Calculated properties

* the reaction CH3CH2OH* → CH3CH2O* + H* on Rh(111) precovered with 1.9 (Cp) per nm², 1.57 nm² cell: rev-vdW-DF2 (remark: this method missed its lab check on clean surfaces' barriers) activation barrier from the adsorbed reactant 0.63 eV, reverse activation barrier from the separately adsorbed products 0.81 eV
* the reaction Mo(N(CH3)2)4* → Mo(N(CH3)2)3* + N(CH3)2* on Mo(321) precovered with 3.0 N(CH3)2 per nm², 1.67 nm² cell: optB88-vdW//rev-vdW-DF2 (remark: the same calculation in rev-vdW-DF2 missed its lab check on clean surfaces' barriers) activation barrier from the adsorbed reactant 0.30 eV, energy of the transition state relative to the gas-phase reactant -1.78 eV
* the reaction CH3CH2OH* → CH3CH2O* + H* on Ir(111) precovered with 2.9 PF3 per nm², 1.03 nm² cell: rev-vdW-DF2 (remark: this method missed its lab check on clean surfaces' barriers) activation barrier from the adsorbed reactant 0.70 eV, reverse activation barrier from the separately adsorbed products 0.50 eV, energy of the transition state less that on the clean surface, both relative to the gas -0.07 eV
* elementary step CH₃OH* → CH₃* + OH* over Ru(0001) in the presence of 5.9 preadsorbed CO species per nm², 1.02 nm² cell: rev-vdW-DF2 (remark: this method missed its lab check on clean surfaces' barriers) activation barrier from the adsorbed reactant 1.78 eV, reverse activation barrier from the separately adsorbed products 2.53 eV, energy of the transition state relative to the gas-phase reactant 0.72 eV, energy of the transition state less that on the clean surface, both relative to the gas -0.20 eV